DFT results

DFT-PBEsol run on RbLi2PBr6 [R-3] finished: bulk modulus = 14 GPa
SevenNet-l3i5 (machine-learned potential) run on Zn2Sn2AsBi3 [C2] finished: bulk modulus = 38 GPa
rVV10 run on InGa2AlSb4 [I-42m] finished: bulk modulus = 43 GPa
DFT-PBEsol run on SnGe2SiS8 [P-4] finished: bulk modulus = 20 GPa